DFT results

| crystal | symmetry | case | theory | remark | result |
|---|---|---|---|---|---|
| ordered W0.5Mo0.5Te2 | - | Te-site P (site 2 of 4) in a sheet, 6.25% P | DFT-PBE | doubtful | work function φ 4.46 eV |
| Br1 Cd1 Cl5 Cs2 Pb1 | Pmmm | - | DFT-PBEsol | - | hole effective mass mh* harmonically averaged over directions 0.247 m_e |
| Br2 Cd1 Cs1 I1 | P4/mmm | - | DFT (LDA) | doubtful: the cell and its end members may not have kept one structure | ΔE_mix vs. Pm-3m CsCdBr3 and Pm-3m CsCdI3 10.09 meV atom⁻¹ |
| ordered Hg0.5Zn0.5Se0.5Te0.5 | P3m1 | neutral Hg self-interstitial, 36-atom cell | HSEsol | doubtful | cell spin magnetic moment 0.000 μB |
| Cd1 Mg1 O3 Zn1 | P3m1 | - | DFT-PBE | - | V/N 11.1 Å3/atom |
| stannous sulfate | - | 2D sheet | PBE0@PBE | - | calculated bandgap energy 6.28 eV |
| NiFe | R-3m | - | DFT-PBEsol | doubtful | N(E) within ~0.2 eV of EF 0.972 states/eV per atom; spin polarization near the Fermi level -41.68 % |
| Na4Li2MnCl8 | I4/mmm | - | DFT-PBE | - | V/N 22.6 Å3/atom |
| Li3 Te3 Tl1 | Pm-3m | Tl-site Pb, 1 in 8 | DFT-PBE | doubtful | N(E) within ~0.4 eV of EF 0.395 states/eV per atom |
| As2 Ba1 Cu2 | - | thin (101)-oriented layer, about 8 Å thick (on the ordered crystal's own axes), with P for the outermost As | DFT-PBEsol | - | average nearest-neighbor distance 2.483 Å; z_max − z_min of the atomic positions 6.293 Å; substituent–host nearest-neighbor distance in the film 2.230 Å |
| dinickel boride | I4/mcm | Ni-site Zn, 1 in 16 | DFT-PBEsol | - | energy of substitution 0.59 eV |
| CoMnP2 | - | (010) film, about 10 Å thick (on the ordered crystal's own axes), with As for the outermost P | DFT-PBEsol | - | calculated bandgap energy 0.00 eV |